Computed values

Compound  Symmetry  System  Theory  Remark  Result
amorphous In-Zn oxide (In:Zn = 2:1)  -  O atom (neighbours Zn at 2.02 Å (which has 4 O), In at 2.17 Å (5 O), In at 2.20 Å (5 O), In at 2.43 Å (6 O)), defect-free, quenched sample 4, 1 eV broadening, energy scale calibrated to ZnO's measured peak  r²SCAN with a full core hole  such values missed their lab check; a learned potential made the glass  oxygen K-edge XAS onset (0.25 Mb cross-section threshold) 531.28 eV; normalized first moment of the O K-edge XAS spectrum over 528–548 eV 538.01 eV; photon energy of the 1st of 3 absorption maxima at the oxygen K edge 532.9 eV; O K-edge XAS peak position (peak 2 of 3) 537.5 eV; O K-edge XAS peak energy E_peak (3rd of 3) 545.4 eV
InGaZnO4  P2/m  hafnium-vacancy pair (Hf_In–V_Ga), ordered cations, on the In site with 6 O neighbours (mean 2.19 Å), spin 0 μB at q = +2 and 1 μB at q = +1, metastable configuration at q = +2 and +1  DD-r²SCAN  the same atoms are lower as another defect; the spin is unsure; may be a broken-symmetry spin state; the carrier's state changes on the way, so the curve is extrapolated; the carrier changes its orbital on the way; from an extrapolated curve; such barriers missed their lab check, and real ones can be far lower  height of the crossing point above the initial-state minimum in the configuration coordinate diagram, electron capture at q = +2 0.40 eV
hydroxyl-covered monoclinic HfO2(-111) with OH densities of 2.3 nm⁻² (terminal) and 2.3 nm⁻² (bridging)  -  Br atom (in Br3Si; bonded to Si) of reacted SiBr4 (split into Br3Si (on Hf and O) and Br (on Hf)), θ = 0.76 nm⁻²  PBEsol ΔSCF on r²SCAN+rVV10 geometries  not checked against measurements; other products may be lower  chemical shift ΔEb of the bromine 3d5/2 binding energy relative to bromine bonded to silicon in SiBr4 vapour -2.60 eV
wurtzite ZnO  P63mc  N on O's site next to S on O's site, charge +2, C1 symmetry, local vibrational mode: the highest of 4, shared by the defect's S and N  PBEsol at r²SCAN's lattice  its lab check passed, but had no case like this  harmonic wavenumber 711 1/cm